| Formula | Space group | Case | Method | Remark | Zr-rich equilibrium activation enthalpy of diffusion via V_C, with its most stable site as the zero of energy [eV] | Activation energy for C-vacancy-mediated diffusion at equilibrium under C-rich conditions, referenced to the most stable site [eV] |
|---|---|---|---|---|---|---|
| ZrC (zirconium(IV) carbide) | Fm3̄m, #225 | Bi dissolved, rich limits set by the pure elements or spontaneous vacancies, ignoring other compounds | RPBE on r2SCAN geometries | the same calculation in r2SCAN missed its lab check | 3.08 | 4.95 |